Computed values

Q: What does r2SCAN+rVV10 give for a silicon atom occupying a gallium lattice site (site 6 of 8) in As1 Ga4 P3 (R3m, No. 160) (1 in every 24 substituted)?
A: The substitution energy is 1.70 eV.